DFT results

HSE06//r2SCAN+rVV10 run on F-substituted GaN(0001) (2.9 NH2 replaced per nm², top Ga initially 75% NH2-capped and 25% NH3-capped), 1.05 nm² cell (remark: the polar slab has an unscreened field) finished: shift of the vacuum level from the unmodified surface, relative to the potential deep in the slab = 0.50 eV
ωB97X-D3(BJ) run on gaseous BH(OH)⁻, singlet, anion of: hydrido(hydroxo)boron finished: ω_harm (mode 1 of 6, numbered by increasing wavenumber) = 814 1/cm, ω_harm (mode 2 of 6, numbered by increasing wavenumber) = 925 1/cm, ω_harm (mode 3 of 6, numbered by increasing wavenumber) = 1065 1/cm, ω_harm (mode 4 of 6, numbered by increasing wavenumber) = 1174 1/cm, ω_harm (mode 5 of 6, numbered by increasing wavenumber) = 2128 1/cm, ω_harm (mode 6 of 6, numbered by increasing wavenumber) = 3952 1/cm
PBEsol on r2SCAN+rVV10 geometries run on shorted thin-film capacitor of wurtzite-structured GaN(0001) with N-terminated HfN(111) as top and bottom electrodes, 8 cation planes thick, rock-salt HfN strained to fit the film, abrupt single-domain model (remark: the same calculation in HSE06 missed its lab check; an electrode reconstructed; sensitive to the k-mesh; a band edge is near the Fermi level in r2SCAN+rVV10, so carriers may spill into the film; in GaN, electron barriers came out too high and hole barriers too low) finished: electron barrier height for polarization directed away from the interface = 0.03 eV, electron Schottky barrier height with polarization pointing toward the interface = 0.33 eV, Schottky barrier for holes Φ_Bp (P away from the contact) = 1.87 eV, Schottky barrier for holes Φ_Bp (P toward the contact) = 1.57 eV
r2SCAN with semicore states run on amorphous InGaZnO_x (In/Ga/Zn molar ratio 1/3/6), O atom (bonded to 1 Ga and 3 Zn at 1.82 to 2.25 Å), defect-free, quenched sample 2 (remark: such values missed their lab check; a learned potential made the glass) finished: C_Q (e²qQ/h) of ¹⁷O = 3.78 MHz
transition-state theory on rev-vdW-DF2//r2SCAN+rVV10 run on amorphous Si3N4 with 4.3×10¹⁴ cm⁻² NH2 and 4.3×10¹⁴ cm⁻² NH, reaction N-[C3H7Cl2Si]* + Hf(NMe2)4 → N-Hf(NMe2)3* + [C3H7Cl2Si]NMe2 (Hf(NMe2)4 = tetrakis(dimethylamido)hafnium) at a full inhibitor layer of trichloro(propyl)silane (bound by Si(nPr)Cl3 + H* → SiC3H7Cl2* + HCl; 2.6 per nm²), 1.16 nm² cell, gas at 10 Pa (remark: not checked against measurements; from a constrained structure, not a true saddle; its edge-sharing tetrahedra may be unusually reactive; one patch of a glass that a learned potential made; the final products' energy is unknown; the slab has a lower form; with estimated vibrations) finished: base-10 logarithm of the per-site net rate in s⁻¹ at 150 °C, assuming no competing reactions = -66.6, base-10 logarithm of the per-site net rate in s⁻¹ at 250 °C, assuming no competing reactions = -55.1, base-10 logarithm of the per-site net rate in s⁻¹ at 350 °C, assuming no competing reactions = -47.3
B2GP-PLYP-D3(BJ)//ωB97X-D3(BJ) run on gas-phase dissociative electron attachment e⁻ + InCl2(dmae) → InCl(dmae)⁻ + Cl, dmae: 2-dimethylaminoethoxo (remark: not checked against measurements) finished: 0 K thermochemical limit for the reaction = 1.63 eV
RPBE//rev-vdW-DF2 run on reaction Rh(acac)3(g) + 3/2 CH3CH2OH(g) → Rh(s) + 3 Hacac(g) + 3/2 CH3CHO(g), Hacac: acetylacetone (enol), acac: acetylacetonate (remark: this method missed its lab check, putting depositions too far uphill) finished: ΔE_rxn (electronic) = -0.15 eV, reaction free energy at 200 °C with each gas at 1 bar = -2.23 eV, reaction free energy at 300 °C with each gas at 1 bar = -2.61 eV, reaction free energy at 400 °C with each gas at 1 bar = -2.97 eV
HSE06 ΔSCF on r2SCAN+rVV10 geometries run on chlorinated rutile TiO2(110), with 2.6 terminal Cl and 2.6 bridging Cl per nm², surface Ti atom (bonded to 5 O and Cl; 2.5 Å below the surface's top heavy atom; one of 7 alike) (remark: its lab check passed, but had no case like this; the substrate's Ti line converged slowly; less sure for a transition metal in a compound) finished: Ti 2p3/2 core-level shift with respect to the substrate line = -0.25 eV
harmonic transition-state theory on r2SCAN+rVV10//rev-vdW-DF2 run on cyclo[CH2CH2CH2CH2CH]* → cyclo[CH2CH2CH2CHCH]* + H* on Al/Ni-terminated NiAl(110) (remark: the same calculation in rev-vdW-DF2 missed its lab check on barriers) finished: 200 °C forward rate constant, log10(k/s⁻¹) = 8.5, 300 °C forward rate constant, log10(k/s⁻¹) = 9.3, 400 °C forward rate constant, log10(k/s⁻¹) = 9.8, log10 of the reverse rate coefficient in s⁻¹ per surface site at 300 °C, for unit coverages of the reacting species = 5.6
RPBE on rescaled r2SCAN geometries run on cubic molybdenum in Im-3m, No. 229, B(i), under 1 bar each of B2H6 and H2, if no compound forms (remark: the same calculation in r2SCAN missed its lab check on heats of solution) finished: log10 of the equilibrium concentration of dissolved B in atoms per host atom at 100 °C = -14.7, log10 of the equilibrium concentration of dissolved B in atoms per host atom at 400 °C = -5.7
scalar-relativistic Hartree-Fock run on free pair of neutral gallium atoms, lowest electronic state found, classical scattering by the repulsive part of the potential, by centre-of-mass energy (remark: not checked against measurements) finished: transport cross section at 100 eV = 3.67 Å², transport cross section at 300 eV = 2.34 Å², transport cross section at 1000 eV = 1.27 Å², transport cross section at 3000 eV = 0.646 Å²
r²SCAN run on La–Al co-doped polar o-phase HfO2 (Pca2_1) with La on 3.12% and Al on 3.12% of cation sites, compensated by vacancies on 1.56% of O sites, stress-free, one quasi-random Hf30LaAlO63 cell (remark: not checked against measurements) finished: a = 5.247 angstrom, cell parameter b = 5.021 angstrom, unit-cell dimension along the c axis = 5.079 angstrom
PBEsol run on iridium vacancy on the (331) face of fcc iridium, in a larger cell of 180 sites, ideal cut (remark: not checked against measurements) finished: energy of formation relative to the bulk = 0.84 eV
PBE0-D3(BJ) run on gaseous Ta(NtBu)(NEtMe)3 finished: dipole moment μ = 1.58 D, HOMO eigenvalue = -5.77 eV, calculated HOMO-LUMO energy gap = 5.49 eV, zero-point correction = 1199.7 kJ mol⁻¹, S° at T = 298 K = 725 J/(mol K), harmonic ν̃ of the most intense IR band = 1341 1/cm
r2SCAN+rVV10 with HSE06 band edges run on zinc telluride, C(i), in the growth that favours it most, with chemical potentials relative to the elements of 0 eV for C (remark: a lower state may be missing; not checked against measurements) finished: E_form at the VBM (q = +3) = 5.50 eV, E_form at the VBM (q = +2) = 4.74 eV, E_form at the VBM (q = +1) = 4.73 eV, E_form at the VBM (q = 0) = 5.33 eV, E_form at the VBM (q = -1) = 6.56 eV, E_form at the VBM (q = -2) = 8.57 eV
transition-state theory with Eckart tunneling on r2SCAN-D4//ωB97X-D3(BJ) run on gas-phase conversion of AlCl3 to Al(HCOO)Cl2 via protonolysis by HCOOH with release of HCl (remark: the same calculation in ωB97M-V missed its lab check on rates; overstated, as the saddle lies below the reactants) finished: log10(k_∞/cm³ molecule⁻¹ s⁻¹) at 100 °C = -10.2, log10(k_∞/cm³ molecule⁻¹ s⁻¹) at 200 °C = -10.9, log10(k_∞/cm³ molecule⁻¹ s⁻¹) at 300 °C = -11.3, log10(k_∞/cm³ molecule⁻¹ s⁻¹) at 400 °C = -11.6